Simulation summary

Compound; System; Functional; Remark; X-ray absorption onset E_onset at the O K edge (0.25 Mb criterion) [eV]; Normalized first moment of the O K-edge XAS spectrum over 528–548 eV [eV]; Energy of the 1st of 3 peaks in the oxygen K-edge X-ray absorption spectrum [eV]; O K-edge photoabsorption peak location (no. 2 of 3) [eV]; Energy of the 3rd of 3 peaks in the O K-edge XAS spectrum [eV]
amorphous In-Zn-O with In:Zn = 1:3; O atom (neighbours Zn at 1.85 Å (which has 4 O), Zn at 1.87 Å (4 O), Zn at 1.89 Å (4 O)), quenched sample no. 6, free of defects, convolved with a 1 eV broadening function, energies calibrated on the observed peak of ZnO; LAK with a full core hole on r²SCAN geometries; "such values missed their lab check; a learned potential made the glass"; 531.57; 538.92; 533.9; 537.3; 543.4